When tetragonal AlFe6Si (P4/mmm) is calculated with GGA-PBE, the formation energy from the elements is -0.3 eV per atom.
We ran GGA-PBE on YV2B6 (Immm) and found that its formation energy from the elements is -0.7 eV per atom.
We ran r2SCAN+U on tetragonal Co2Si5O12 (I-4) and found that its formation energy from the elements is -2.7 eV per atom.
We ran r2SCAN0 on high-pressure clinoenstatite (MgSiO3) (C2/c) and found that its formation energy from the elements is -3.1 eV per atom. Experiment gives MgSiO3 (enstatite, Pbca) a formation enthalpy of -1547.8 kJ/mol (298 K).
We ran r2SCAN meta-GGA on CsRb2LaF6 (R3) and found that its formation energy from the elements is -3.5 eV per atom.
When tetragonal Hf2Eu2O7 (P-4m2) is calculated with r2SCAN meta-GGA, the formation energy from the elements is -3.3 eV per atom.
When monoclinic TiMnLiBr6 (C2) is calculated with r2SCAN+U+rVV10, the formation energy from the elements is -1.4 eV per atom.
When tetragonal TlAuCa3 (I4mm) is calculated with r2SCAN meta-GGA, the formation energy from the elements is -0.6 eV per atom.